Calculations on a 3-atom Ir nanocluster on a single-layer 1T-SnS₂ nanosheet (most stable structure found, including reactions with the surface) with r2SCAN+rVV10 (remark: this method missed its lab check; it reacts with the surface, and a lower structure may well be missing; the program warned about an electronic state) yield a cluster binding energy per atom vs. separated adatoms on the surface (positive = bound) of 0.89 eV, a formation energy per atom relative to the bulk metal of 1.01 eV and a cohesive energy per atom of the adsorbed cluster, including its bonding to the surface, vs. free atoms (positive = bound) of 6.56 eV.